With HISS, we obtain for a vacancy of O next to a vacancy of O in HfZrO4 (Pc) (on the O site with 2 Hf + 2 Zr neighbours at a mean 2.19 Å and the O site with 2 Hf + 2 Zr neighbours at a mean 2.19 Å, net spin 1 μB at charge +1 and 0 μB at charge 0, in a metastable form at charge +1) a total mass-weighted distortion ΔQ (+1/0) of 2.72 amu^½ Å and a max. atomic displacement, +1/0 of 0.14 Å.
With PBEsol on rescaled r2SCAN geometries, we obtain for H bound to the Si vacancy in Ti5Si3 (P63/mcm) (H adjacent to 3 Ti, relative to the defect-free crystal and gas-phase H2, pure Si as reservoir for the removed Si) (remark: not checked against measurements) an energy of solution ΔE_sol (ZPE not included) of 3.09 eV and a heat of solution with the ZPE correction calculated in r2SCAN of 3.15 eV.